Simulation summary

| Crystal | Space group | System | Functional | Result |
|---|---|---|---|---|
| U$_2$Co$_3$Ge | P6$_3$/mmc | - | r2SCAN meta-GGA | imaginary part of the dielectric constant due to interband transitions at 3 eV 22; imaginary part of the dielectric constant due to interband transitions at 5 eV 11 |
| Y$_2$V$_4$Fe$_3$C$_3$ | C2/c | - | r2SCAN meta-GGA | ħω_p 1.96 eV; root-mean-square Fermi velocity 1.82 ×10⁵ m/s; figure of merit ρ$_{0λ}$ 26.5 ×10⁻¹⁶ Ω m²; lowest plasma frequency ω$_p$ 1.55 eV; maximum plasma frequency 2.28 eV; ρλ product along the best axis 21.0 ×10⁻¹⁶ Ω m² |
| Hf$_2$Hg | I4/mmm | - | r2SCAN meta-GGA | number of 5d electrons per hafnium atom in filled states 3.2; occupied Hf 5d band centre relative to E$_F$ -1.86 eV; number of 5d electrons per mercury atom in filled states 9.8; occupied Hg 5d band centre relative to E$_F$ -8.04 eV |
| A15 Mo$_3$Ga | Pm-3n | - | r2SCAN meta-GGA | ħω_p 4.33 eV; root-mean-square Fermi velocity 4.87 ×10⁵ m/s; figure of merit ρ$_{0λ}$ 13.3 ×10⁻¹⁶ Ω m² |
| BaAuNpTe$_3$ | Cmcm | - | r2SCAN+rVV10 | E$_f$ -1.3 eV atom⁻¹ |
| CsBiBrF$_3$ | C2/m | - | r2SCAN meta-GGA | volume per atom 24 Å^3/atom |
| RbTl(BF4)2 | R-3m | - | r2SCAN shifted to the HSE06 gap + spin-orbit coupling | refractive index n (λ → ∞) 1.46; ion-clamped dielectric constant 2.14; refractive index n (λ = 589 nm) 1.47; long-wavelength refractive-index anisotropy 0.001; birefringence at 589 nm 0.002; Abbe number 59 |
| Pd$_4$Al$_3$Ge | R3 | - | r2SCAN meta-GGA | number of 4d electrons per palladium atom in filled states 9.3; occupied Pd 4d band centre relative to E$_F$ -4.31 eV; number of 3p electrons per aluminum atom in filled states 2.1; occupied Al 3p band centre relative to E$_F$ -4.52 eV; number of 4s electrons per germanium atom in filled states 1.4; occupied Ge 4s band centre relative to E$_F$ -9.57 eV |
| Rb$_4$LiPa$_3$S$_8$ | R-3m | - | r2SCAN+rVV10 | number of 4p electrons per rubidium atom in filled states 6.0; occupied Rb 4p band centre relative to E$_F$ -12.59 eV; number of 6d electrons per protactinium atom in filled states 2.5; number of 5f electrons per protactinium atom in filled states 1.8; occupied Pa 5f band centre relative to E$_F$ -1.40 eV; number of 3p electrons per sulfur atom in filled states 4.7 |
| CaInVF$_6$ | P312 | - | r2SCAN+U | B$_0$ 33 GPa |
| Cs2LaCeS4 | P-3m1, #164 | - | r2SCAN+rVV10 | number of 5p electrons per cesium atom in filled states 6.0; centroid of the occupied Cs 5p PDOS (E$_{VBM}$ = 0) -9.58 eV; number of 5d electrons per lanthanum atom in filled states 1.7; number of 4f electrons per lanthanum atom in filled states 0.2; centroid of the occupied La 4f PDOS (E$_{VBM}$ = 0) -2.47 eV; number of 5d electrons per cerium atom in filled states 1.7 |
| Cs$_6$NiSi$_2$S$_8$ | P-1 | - | r2SCAN+rVV10 | centroid of the occupied S 3p PDOS (E$_{VBM}$ = 0) -2.43 eV |
| TiSn$_2$V$_2$S$_6$ | C2/m | Sn-119 Mossbauer data | r2SCAN meta-GGA | chemical isomer shift of tin relative to SnO$_2$ or CaSnO$_3$ 3.19 mm/s; quadrupole splitting (QS) at the Sn site 2.00 mm/s; principal EFG component V$_{zz}$ at the Sn site -24.0 ×10²¹ V/m²; asymmetry parameter of the electric field gradient at Sn 0.20 |
| FeRh$_2$Pt$_9$ | P4/mmm | - | r2SCAN meta-GGA | maximum integrated spin magnetization within an atomic sphere 3.57 μ_B |
| Pd$_2$OF$_2$ | P1 | - | r2SCAN meta-GGA | average electron effective mass 2.30 m₀ |
| CaFePuO$_6$ | P-31c | - | r2SCAN+U | number of 3d electrons per iron atom in filled states 5.6; centroid of the occupied Fe 3d PDOS (E$_{VBM}$ = 0) -5.60 eV; number of 6d electrons per plutonium atom in filled states 1.6; centroid of the occupied Pu 6d PDOS (E$_{VBM}$ = 0) -3.79 eV; number of 5f electrons per plutonium atom in filled states 4.7; centroid of the occupied Pu 5f PDOS (E$_{VBM}$ = 0) -2.14 eV |